Nb$_2$VC$_2$ in P4/mbm by DFT (PBEsol) → ΔH$_f$ -0.40 eV per atom
ScCr$_5$ in C2/m by r2SCAN+rVV10 → ΔH$_f$ 0.47 eV per atom
Hf$_2$PdGe$_2$ in P4/mbm by hybrid DFT (HSE06) (remark: doubtful: it includes the strain energy of another functional's geometry) → ΔH$_f$ -0.79 eV per atom
PdPt$_5$Sn$_8$ in P2/m by MACE-MPA-0 (machine-learned potential) → ΔH$_f$ -0.51 eV per atom